bare hexagonal La2O3(0001), Mo atom (bonded to 6 F, and to O of the surface) of intact adsorbed MoF6, coverage 0.83 per nm² | PBEsol ΔSCF on r2SCAN+rVV10 geometries (remark: not checked against measurements; partly dissociated, with a bond stretched by over 18%; at best metastable, as a reacted form is lower; a bond of the surface opens; a little less sure, as it converged slowly; less sure for a transition metal in a compound) | core-level Mo 3d5/2 binding-energy shift (relative to Mo bonded to 6 F in gaseous MoF6) -5.15 eV